First-principles data

cesium hexafluoroplatinate(IV) [P-3m1] / GGA-PBE / mass density: 5.20 g/cm^3 / decomposition energy (negative if stable): 12 meV atom⁻¹ / cohesive energy (E_coh): 3.73 eV atom⁻¹
Cs2NiO3 [Immm] / r²SCAN (remark: the magnetic order is undecided) / maximum magnetic moment on an individual atom: 1.08 μ_B / magnetic polarization J: 0.23 T / absolute value of the spin polarization at EF: 79 % / min(E_non-FM) − EFM: 0.0 meV per magnetic atom